When YAu2Si2 [I4/mmm] is calculated with vdW-DF3-opt2, the frequency of the lowest Γ-point optical mode (negative values denote imaginary frequencies) is 45.87 1/cm.
When Br6F3Lu2Y [C2/m] is calculated with r2SCAN+D3(BJ), the average distance from Y to its 2 nearest neighbors is 2.154 Å and the average distance from Lu to its 2 nearest neighbors is 2.117 Å.